InSbCl6 (P3), 121Sb Mössbauer spectrum
functional: r2SCAN+rVV10
Sb Mössbauer isomer shift with respect to InSb: -10.90 mm/s
e²qQ for Sb: -0.72 mm/s
electric field gradient (EFG) Vzz at antimony nuclei: 1.65 ×10²¹ V/m²
asymmetry parameter of the electric field gradient at Sb: 0.00

RbMgSbS3 (#11), 121Sb Mössbauer resonance
functional: r2SCAN+rVV10
Sb Mössbauer isomer shift with respect to InSb: -6.72 mm/s
e²qQ for Sb: 10.29 mm/s
electric field gradient (EFG) Vzz at antimony nuclei: -23.5 ×10²¹ V/m²
asymmetry parameter of the electric field gradient at Sb: 0.06

BiSbSe3 (#62), 121Sb Mössbauer resonance
functional: r2SCAN+rVV10
Sb Mössbauer isomer shift with respect to InSb: -6.42 mm/s
e²qQ for Sb: 5.97 mm/s
electric field gradient (EFG) Vzz at antimony nuclei: -13.6 ×10²¹ V/m²
asymmetry parameter of the electric field gradient at Sb: 0.13

SbNS (#14), 121Sb Mössbauer resonance
functional: r2SCAN+rVV10
Sb Mössbauer isomer shift with respect to InSb: -3.61 mm/s
e²qQ for Sb: 13.65 mm/s
electric field gradient (EFG) Vzz at antimony nuclei: -31.1 ×10²¹ V/m²
asymmetry parameter of the electric field gradient at Sb: 0.64

La4GaSbN (Cmcm), 121Sb Mössbauer spectrum
functional: r2SCAN+rVV10
Sb Mössbauer isomer shift with respect to InSb: 1.44 mm/s
e²qQ for Sb: 4.11 mm/s
electric field gradient (EFG) Vzz at antimony nuclei: -9.38 ×10²¹ V/m²
asymmetry parameter of the electric field gradient at Sb: 0.33

Y4SbS2 (#63), 121Sb Mössbauer resonance
functional: DFT-r2SCAN
Sb Mössbauer isomer shift with respect to InSb: 1.63 mm/s
e²qQ for Sb: 6.18 mm/s
electric field gradient (EFG) Vzz at antimony nuclei: -14.1 ×10²¹ V/m²
asymmetry parameter of the electric field gradient at Sb: 0.78

PtSbSe4 (#12), 121Sb Mössbauer resonance
functional: r2SCAN+rVV10
Sb Mössbauer isomer shift with respect to InSb: -3.88 mm/s
e²qQ for Sb: -2.42 mm/s
electric field gradient (EFG) Vzz at antimony nuclei: 5.52 ×10²¹ V/m²
asymmetry parameter of the electric field gradient at Sb: 0.41

TbMo2SbO9 (#15), 121Sb Mössbauer resonance
functional: DFT-r2SCAN
Sb Mössbauer isomer shift with respect to InSb: -3.77 mm/s
e²qQ for Sb: 17.49 mm/s
electric field gradient (EFG) Vzz at antimony nuclei: -39.9 ×10²¹ V/m²
asymmetry parameter of the electric field gradient at Sb: 0.05

Cs2Sc2Sb2S (#139), 121Sb Mössbauer resonance
functional: r2SCAN+rVV10
Sb Mössbauer isomer shift with respect to InSb: 0.87 mm/s
e²qQ for Sb: 1.69 mm/s
electric field gradient (EFG) Vzz at antimony nuclei: -3.86 ×10²¹ V/m²
asymmetry parameter of the electric field gradient at Sb: 0.00

magnesium palladium antimonide (MgPd3Sb) (#10), 121Sb Mössbauer resonance
functional: DFT-r2SCAN
Sb Mössbauer isomer shift with respect to InSb: 0.89 mm/s
e²qQ for Sb: -6.06 mm/s
electric field gradient (EFG) Vzz at antimony nuclei: 13.8 ×10²¹ V/m²
asymmetry parameter of the electric field gradient at Sb: 0.75

CaLaSbTe (#160), 121Sb Mössbauer resonance
functional: r2SCAN+rVV10
Sb Mössbauer isomer shift with respect to InSb: 1.25 mm/s
e²qQ for Sb: -1.13 mm/s
electric field gradient (EFG) Vzz at antimony nuclei: 2.57 ×10²¹ V/m²
asymmetry parameter of the electric field gradient at Sb: 0.00

Li8Sb2Se (#71), 121Sb Mössbauer resonance
functional: DFT-r2SCAN
Sb Mössbauer isomer shift with respect to InSb: 2.06 mm/s
e²qQ for Sb: 2.15 mm/s
electric field gradient (EFG) Vzz at antimony nuclei: -4.91 ×10²¹ V/m²
asymmetry parameter of the electric field gradient at Sb: 0.21

MnSbO2At (#11), 121Sb Mössbauer resonance
functional: r2SCAN+rVV10
Sb Mössbauer isomer shift with respect to InSb: -5.85 mm/s
e²qQ for Sb: 11.29 mm/s
electric field gradient (EFG) Vzz at antimony nuclei: -25.8 ×10²¹ V/m²
asymmetry parameter of the electric field gradient at Sb: 0.53

rubidium scandium antimonide (Rb3ScSb2) (#72), 121Sb Mössbauer resonance
functional: r2SCAN+rVV10
Sb Mössbauer isomer shift with respect to InSb: 1.15 mm/s
e²qQ for Sb: -2.56 mm/s
electric field gradient (EFG) Vzz at antimony nuclei: 5.85 ×10²¹ V/m²
asymmetry parameter of the electric field gradient at Sb: 0.30

Cu2SbBr6 (#12), 121Sb Mössbauer resonance
functional: r2SCAN+rVV10
Sb Mössbauer isomer shift with respect to InSb: -9.42 mm/s
e²qQ for Sb: 2.99 mm/s
electric field gradient (EFG) Vzz at antimony nuclei: -6.81 ×10²¹ V/m²
asymmetry parameter of the electric field gradient at Sb: 0.31

SbPF6 (#6), 121Sb Mössbauer resonance
functional: r2SCAN+rVV10
Sb Mössbauer isomer shift with respect to InSb: -5.91 mm/s
e²qQ for Sb: 18.20 mm/s
electric field gradient (EFG) Vzz at antimony nuclei: -41.5 ×10²¹ V/m²
asymmetry parameter of the electric field gradient at Sb: 0.34

potassium copper silver antimonide (K4CuAgSb2) (#12), 121Sb Mössbauer resonance
functional: r2SCAN+rVV10
Sb Mössbauer isomer shift with respect to InSb: 1.28 mm/s
e²qQ for Sb: -3.50 mm/s
electric field gradient (EFG) Vzz at antimony nuclei: 7.97 ×10²¹ V/m²
asymmetry parameter of the electric field gradient at Sb: 0.39

calcium gold antimonide (Ca3Au2Sb2) (#12), 121Sb Mössbauer resonance
functional: r2SCAN+rVV10
Sb Mössbauer isomer shift with respect to InSb: 0.48 mm/s
e²qQ for Sb: -12.10 mm/s
electric field gradient (EFG) Vzz at antimony nuclei: 27.6 ×10²¹ V/m²
asymmetry parameter of the electric field gradient at Sb: 0.65

BaCu4SbP2 (#123), 121Sb Mössbauer resonance
functional: DFT-r2SCAN
Sb Mössbauer isomer shift with respect to InSb: 0.35 mm/s
e²qQ for Sb: 0.73 mm/s
electric field gradient (EFG) Vzz at antimony nuclei: -1.67 ×10²¹ V/m²
asymmetry parameter of the electric field gradient at Sb: 0.00

LaNiSb (F-43m), 121Sb Mössbauer spectrum
functional: DFT-r2SCAN
Sb Mössbauer isomer shift with respect to InSb: 1.24 mm/s
e²qQ for Sb: 0.00 mm/s

zirconium nickel bismuth antimonide (Zr3Ni4Bi2Sb2) (#121), 121Sb Mössbauer resonance
functional: DFT-r2SCAN
Sb Mössbauer isomer shift with respect to InSb: 2.09 mm/s
e²qQ for Sb: -3.08 mm/s
electric field gradient (EFG) Vzz at antimony nuclei: 7.03 ×10²¹ V/m²
asymmetry parameter of the electric field gradient at Sb: 0.45

Sc6MoSb2 (P-62m), 121Sb Mössbauer spectrum
functional: DFT-r2SCAN
Sb Mössbauer isomer shift with respect to InSb: 1.76 mm/s
e²qQ for Sb: -0.02 mm/s
electric field gradient (EFG) Vzz at antimony nuclei: 0.04 ×10²¹ V/m²
asymmetry parameter of the electric field gradient at Sb: 0.00

calcium palladium antimonide (Ca3Pd4Sb2) (#12), 121Sb Mössbauer resonance
functional: DFT-r2SCAN
Sb Mössbauer isomer shift with respect to InSb: 1.76 mm/s
e²qQ for Sb: 3.27 mm/s
electric field gradient (EFG) Vzz at antimony nuclei: -7.45 ×10²¹ V/m²
asymmetry parameter of the electric field gradient at Sb: 0.21

SrAuSbSe3 (P21/m), 121Sb Mössbauer spectrum
functional: r2SCAN+rVV10
Sb Mössbauer isomer shift with respect to InSb: -6.14 mm/s
e²qQ for Sb: 6.02 mm/s
electric field gradient (EFG) Vzz at antimony nuclei: -13.7 ×10²¹ V/m²
asymmetry parameter of the electric field gradient at Sb: 0.15

Tl3InSb2Se6 (#12), 121Sb Mössbauer resonance
functional: r2SCAN+rVV10
Sb Mössbauer isomer shift with respect to InSb: -7.92 mm/s
e²qQ for Sb: -0.13 mm/s
electric field gradient (EFG) Vzz at antimony nuclei: 0.31 ×10²¹ V/m²
asymmetry parameter of the electric field gradient at Sb: 0.54

SrBiSb2 (P4/mmm), 121Sb Mössbauer spectrum
functional: r2SCAN+rVV10
Sb Mössbauer isomer shift with respect to InSb: -2.68 mm/s
e²qQ for Sb: -12.26 mm/s
electric field gradient (EFG) Vzz at antimony nuclei: 28.0 ×10²¹ V/m²
asymmetry parameter of the electric field gradient at Sb: 0.02

Tb4GaSbS9 (#41), 121Sb Mössbauer resonance
functional: DFT-r2SCAN
Sb Mössbauer isomer shift with respect to InSb: -4.55 mm/s
e²qQ for Sb: 11.23 mm/s
electric field gradient (EFG) Vzz at antimony nuclei: -25.6 ×10²¹ V/m²
asymmetry parameter of the electric field gradient at Sb: 0.65

praseodymium nickel antimonide (PrNi2Sb2) (#139), 121Sb Mössbauer resonance
functional: DFT-r2SCAN
Sb Mössbauer isomer shift with respect to InSb: 1.73 mm/s
e²qQ for Sb: -9.17 mm/s
electric field gradient (EFG) Vzz at antimony nuclei: 20.9 ×10²¹ V/m²
asymmetry parameter of the electric field gradient at Sb: 0.00

Na2AgSbCl6 (#146), 121Sb Mössbauer resonance
functional: r2SCAN+rVV10
Sb Mössbauer isomer shift with respect to InSb: -10.63 mm/s
e²qQ for Sb: -0.11 mm/s
electric field gradient (EFG) Vzz at antimony nuclei: 0.24 ×10²¹ V/m²
asymmetry parameter of the electric field gradient at Sb: 0.00

Ag3SbTe4 (#31), 121Sb Mössbauer resonance
functional: r2SCAN+rVV10
Sb Mössbauer isomer shift with respect to InSb: -0.75 mm/s
e²qQ for Sb: -0.48 mm/s
electric field gradient (EFG) Vzz at antimony nuclei: 1.10 ×10²¹ V/m²
asymmetry parameter of the electric field gradient at Sb: 0.59

platinum antimonide (Pt7Sb) (#225), 121Sb Mössbauer resonance
functional: DFT-r2SCAN
Sb Mössbauer isomer shift with respect to InSb: 0.01 mm/s
e²qQ for Sb: 0.00 mm/s

BaSrCdBiSb (#36), 121Sb Mössbauer resonance
functional: r2SCAN+rVV10
Sb Mössbauer isomer shift with respect to InSb: 0.89 mm/s
e²qQ for Sb: 8.25 mm/s
electric field gradient (EFG) Vzz at antimony nuclei: -18.8 ×10²¹ V/m²
asymmetry parameter of the electric field gradient at Sb: 0.62